Calculated properties

- Si(OEt)4 adsorbed on bare β-Si3N4(0001), molecularly adsorbed at 0.67 per nm²: RPBE-D3//r²SCAN+rVV10 (remark: not checked against measurements; partly dissociated, with a bond stretched by over 18%; the surface is metastable, as it has a lower form) E_slab+ads − E_slab − E_ads,free -4.53 eV
- the reaction Ru(dmbd)(CO)3* → Ru(dmbd)(CO)2* + CO* on Al-terminated RuAl(100) precovered with 4.3 C2H5 per nm², 1.61 nm² cell, dmbd: 2,3-dimethylbutadiene: optB88-vdW//rev-vdW-DF2 (remark: the same calculation in rev-vdW-DF2 missed its lab check on clean surfaces' barriers; the saddle has no imaginary mode on a rigid slab; it binds differently on the clean surface) ΔETS relative to the clean surface (gas-phase reference for both) 1.01 eV
- zinc-blende Si₀.₅Ge₀.₅, Co_Si, chemically ordered alloy, defect charge -2, total spin 3/2, approximate point group Td: PBEsol on HSE06 geometries summed spin population Σρ(Co) 1.76 electrons, summed spin population Σρ(Ge) 0.67 electrons, summed spin population Σρ(Si) 0.57 electrons
- α-quartz silica, C_O-Liᵢ associate, charge 0, spin 1/2, about C1 symmetry, nucleus: Si with 3 O at 1.61 to 1.63 Å and 1 C at 1.83 Å, 1.83 Å from the atom with the most spin: r²SCAN on HSE06 geometries (remark: the isotropic part lacks core polarization) isotropic hyperfine constant a(²⁹Si) 44.9 MHz, anisotropic ²⁹Si hyperfine constant b (A∥ = a + 2b) -1.52 MHz
- Co/Ir(111) (single adatom, 3% biaxial tensile strain): r²SCAN+rVV10 (remark: not checked against measurements) ΔE_hop, easy direction 0.272 eV
- 3-atom Fe nanocluster on the clean (10-10) face of wurtzite-type ZnO, energetically preferred flat adsorption geometry: r²SCAN+rVV10 shortest Fe-Fe bond length in the cluster 2.28 Å, min. distance to a surface oxygen atom 1.93 Å, cluster net charge from Bader analysis 0.95 e, sum of the Hirshfeld spin moments of the cluster atoms 9.8 μ_B, cluster–substrate binding energy excluding the relaxation of the detached cluster (positive = bound) 4.84 eV
- wurtzite gallium nitride [No. 186], Be_Ga-Mn_Ga associate, charge +1, spin 1, about Cs symmetry, nucleus: Ga with 4 N at 1.92 to 2.02 Å, 3.16 Å from the atom with the most spin, mean of 2 alike: r²SCAN on HSE06 geometries (remark: the isotropic part lacks core polarization; in a test radical the isotropic part was over 25% off the all-electron value) A_iso(⁶⁹Ga) 37.3 MHz, ⁶⁹Ga anisotropic hyperfine parameter b (A∥ = a + 2b) 2.37 MHz
- aqueous cleavage of the Si-O bond of Si(CH₂CH₂CF₃)(CH₃)₂-OSiH₃ (a cluster model of a silylated oxide or low-k film) by acid hydrolysis with H₃O⁺, extra explicit waters: 3, etchant: 1 M, mechanism: associative: ωB97M-V/C-PCM//B3LYP-D4 (remark: this method missed its lab check; probably too high, as the hydronium must stay beside the bond) ΔG(separated reactants → reactant complex) at 25 °C 48.7 kJ/mol, G_rel of the Si–O bond-forming, H-transfer transition state TS1 (25 °C, zero at separated reactants) 102.5 kJ/mol, ΔGIM relative to the sum of the isolated reactants (adduct intermediate, T = 25 °C) 100.9 kJ/mol, Gibbs free energy change from the separated reactants to the product complex at 25 °C 58.5 kJ/mol
- a shorted capacitor of wurtzite ZnO (0001) between N-ended MoN(0001) electrodes, 8 cation planes thick, NiAs-type MoN strained to fit the film, abrupt single-domain model: PBEsol on r²SCAN+rVV10 geometries (remark: the same calculation in HSE06 missed its lab check; an electrode reconstructed; carriers spilled into the film in r2SCAN+rVV10, so barriers and fields reflect a pinned band edge, not the interface) Schottky barrier for electrons ΦBn (P away from the contact) 0.93 eV, EC − EF at the interface that the polarisation points towards 0.43 eV, hole barrier height for polarization directed away from the interface -0.22 eV, Φp (P pointing toward the interface) 0.29 eV
- 4H-SiC slab with a bare (11-20) face, surface Si atom (bonded to 3 C, and to C of the adsorbate; 0.1 Å below the adsorbate-free surface's top heavy atom; Si-C 1.82 to 1.92 Å, Si-adsorbate C 1.91 Å) beside intact adsorbed aniline, surface coverage 0.93 nm⁻²: PBEsol ΔSCF on r²SCAN+rVV10 geometries BE(Si 2p3/2) relative to E_vac of the surface prior to adsorption (single-line experimental calibration) 105.37 eV, Si 2p3/2 relative binding energy (substrate line set to zero) -0.20 eV
- NaCl-type ZnO with Zr on 4.17% of cation sites, compensated by 4.17% cation-site vacancies, σ = 0, single SQS configuration, Zn₄₄Zr₂O₄₈: r²SCAN+rVV10 (remark: not checked against measurements) unit-cell parameter a 4.264 Å
- cubic CoSi (cobalt monosilicide) [No. 198], freestanding (110) thin film (t = 0.62 nm), 12-layer slab, both surfaces Si-terminated, cut 0.58 Å above the underlying Co/Si layer, 3.7 F atoms/nm² ordered on the upper surface only, T = 300 K, transport along [001]: r2SCAN meta-GGA (remark: not checked against measurements; magnetic here, unlike the bulk, perhaps spuriously; functionals differ widely on its moments; very sensitive to the Fermi level) ballistic-limit G/W (chemical potential shift Δμ = -0.2 eV) 2.00 G₀/nm, ballistic-limit G/W (chemical potential shift Δμ = -0.1 eV) 1.44 G₀/nm, ballistic-limit G/W (chemical potential shift Δμ = +0.1 eV) 0.803 G₀/nm, ballistic-limit G/W (chemical potential shift Δμ = +0.2 eV) 1.56 G₀/nm